Task: estimate the r²SCAN+rVV10 result for the 121Sb Mössbauer spectrum of Ba5Sb8S17 (C2/c).
Answer: average isomer shift relative to InSb -5.01 mm/s

Task: estimate the r²SCAN result for antimony-121 Mössbauer spectra of HfZrRh2Sb2 (Pm).
Answer: average isomer shift relative to InSb 2.60 mm/s